{"formula": "orthorhombic HgSSeZn", "sg": "Pmm2", "case": "Cl(Se) center, 1 in 8", "xc": "GGA-PBEsol", "cell length a [angstrom]": 3.995, "cell length b [angstrom]": 4.082, "cell length c [angstrom]": 5.884, "mean distance between the dopant and its 4 nearest neighbours [angstrom]": 2.750, "ΔV_atom/V_atom [%]": 1.327}
{"formula": "(010)-oriented MnP-type palladium monogermanide surface", "sg": "Pnma", "case": "3.6 Å film", "xc": "GGA-PBEsol", "γ_surf [J m-2]": 1.15}
{"formula": "IrO2", "sg": "P42/mnm", "case": "(001) surface, 4.7 Å film", "xc": "GGA-PBEsol", "electronic DOS in a window of about ±0.2 eV centered on the Fermi energy [states/eV per atom]": 1.038}
{"formula": "monoclinic CuF4In", "sg": "C2/m", "case": "Ti(In) center, 1 in 5", "xc": "GGA-PBEsol", "cell length a [angstrom]": 6.899, "cell length b [angstrom]": 7.268, "cell length c [angstrom]": 3.333, "mean distance between the dopant and its 6 nearest neighbours [angstrom]": 1.940, "ΔV_atom/V_atom [%]": -1.393}
{"formula": "(001)-oriented cubic titanium monocarbide surface", "case": "12.9 Å film", "xc": "r2SCAN meta-GGA", "electronic DOS in a window of about ±0.2 eV centered on the Fermi energy [states/eV per atom]": 0.119}
{"formula": "orthorhombic AlAs2In2Sb", "sg": "Imm2", "xc": "GGA-PBEsol", "remark": "doubtful", "Debye characteristic temperature from elastic data [K]": 248.3}
{"formula": "BiSbSe3", "sg": "Pnma", "case": "(100) surface, 11.6 Å film", "xc": "HSE06@PBE", "remark": "doubtful: the k-points may have missed a band edge, or a crossing of bands", "electron affinity χ [eV]": 4.21}
{"formula": "cubic Br3ClNa4", "sg": "Pm-3m", "case": "Te(Br) center, 16.7% Te", "xc": "GGA-PBEsol", "cell spin magnetic moment [μ_B]": 1, "maximum local spin moment [μ_B]": 0.346}
{"formula": "(0001)-oriented rhombohedral AgCu3O2 surface", "sg": "R-3m", "case": "6.1 Å film", "xc": "PBEsol+U+D3", "ionization potential [eV]": 5.73}
{"formula": "trigonal Ga4SSeTe2", "sg": "P3m1", "case": "Hg(Ga) center (site 3 of 4), 6.25% Hg", "xc": "HSE06 hybrid DFT", "theoretical max. energy gap near E_F [eV]": 0.754, "theoretical highest occupied to lowest unoccupied eigenvalue gap [eV]": 0.000}
{"formula": "Fe2P-type GePt2", "xc": "DFT-LDA", "electronic DOS in a window of about ±0.4 eV centered on the Fermi energy [states/eV per atom]": 0.237}
{"formula": "rhombohedral AlAsGaN", "sg": "R3m", "xc": "GGA-PBEsol", "electronic DOS in a window of about ±0.2 eV centered on the Fermi energy [states/eV per atom]": 0.150, "average band velocity magnitude at E_F [10⁵ m/s]": 4.078}